Calculated properties

Q: What does r2SCAN on HSE06 geometries give for a Hg_Ge center in diamond-cubic germanium (at the measured lattice, charge 0, spin 1, about C3v symmetry, nucleus: Ge with 4 Ge at 2.43 to 2.46 Å, 3.99 Å from the atom with the most spin, mean of 3 alike) (remark: the ground state is unsure; probably depends on the cell's size; sensitive to the k-mesh; the isotropic part lacks core polarization)?
A: The ⁷³Ge isotropic HF parameter a is -1.28 MHz and the uniaxial part (A∥ − A_iso)/2 of the Ge-73 hyperfine tensor is -0.48 MHz.